Formula	Space group	Case	Functional	Result
TaMo2Si6	C2/m, monoclinic	(110) surface plane, 8.5 Å film	r2SCAN	work function 4.70 eV
Pd3Ni3Ag2Sn4	P2/m	neutral Ag vacancy (site 2 of 2), 24-atom cell, from the pure elements	r2SCAN	E_form 0.28 eV